{"compound": "FeMnC2O6", "space_group": "R-3", "system": "1 + 1 superlattice", "method": "WC", "remark": "not the ground state", "max. atomic spin moment m_s [μB]": 4.161}
{"compound": "NiClBr", "system": "2D sheet, two layers, turned 180°, Cl over Br", "method": "PBEsol+U", "max. atomic spin moment m_s [μB]": 1.631}
{"compound": "Heusler SnCo2V", "method": "DFT (PBEsol)", "max. atomic spin moment m_s [μB]": 1.015}
{"compound": "Sb2FeGaO6", "space_group": "R3", "method": "DFT (PBE)", "remark": "not the ground state", "max. atomic spin moment m_s [μB]": 3.653}
{"compound": "VGeO4", "space_group": "P-421m", "system": "2 + 2 superlattice", "method": "DFT (r2SCAN)", "max. atomic spin moment m_s [μB]": 1.009}
{"compound": "CoBr2", "system": "sheet, two layers, parallel, Br over Br", "method": "HSEsol", "max. atomic spin moment m_s [μB]": 2.634}
{"compound": "CrNF", "space_group": "Cmmm", "method": "hybrid DFT (HSE06)", "max. atomic spin moment m_s [μB]": 2.736}
{"compound": "HfCrCN", "space_group": "P3m1", "method": "HSE03", "remark": "not the ground state", "max. atomic spin moment m_s [μB]": 2.391}
{"compound": "Ce2TeI2", "system": "2D sheet", "method": "PBEsol+D3", "max. atomic spin moment m_s [μB]": 0.895}
{"compound": "Bi2MnTe4", "system": "2D sheet, two layers, parallel, Te over a deeper Te", "method": "PBE+D3(BJ)", "max. atomic spin moment m_s [μB]": 4.061, "bilayer binding energy [J/m^2]": 0.445}
{"compound": "Al4IrNiCo2", "space_group": "P4/mmm", "system": "1 + 1 superlattice", "method": "DFT (PBE)", "remark": "doubtful", "max. atomic spin moment m_s [μB]": 0.123}
{"compound": "CoMnLa2Ge2", "space_group": "P-4m2", "method": "DFT (PBEsol)", "remark": "doubtful", "max. atomic spin moment m_s [μB]": 2.004}
{"compound": "VMoSe4", "space_group": "P-6m2", "method": "rev-vdW-DF2", "max. atomic spin moment m_s [μB]": 0.839}
{"compound": "NiV6Si", "space_group": "Pm-3", "system": "1 + 1 superlattice", "method": "DFT-LDA", "max. atomic spin moment m_s [μB]": 0.000}
{"compound": "CrVS4", "space_group": "I-4", "system": "1 + 1 superlattice", "method": "TPSS", "max. atomic spin moment m_s [μB]": 2.294}
{"compound": "Bi2ScFeO6", "space_group": "R3", "system": "1 + 1 superlattice", "method": "hybrid DFT (HSE06)", "max. atomic spin moment m_s [μB]": 4.202}